DFT results

formula  space group  theory  energy of formation [eV/atom]
AgK<sub>2</sub>AsCl<sub>6</sub>  R-3  r2SCAN+rVV10  -1.41
InAu<sub>2</sub>BaGe  P4/nmm  DFT-r2SCAN  -0.60
Zr<sub>3</sub>Am<sub>4</sub>O<sub>12</sub>  P-1  DFT-r2SCAN  -3.49
Zn<sub>5</sub>Rb<sub>2</sub>P<sub>4</sub>  Cmcm  DFT-r2SCAN  -0.44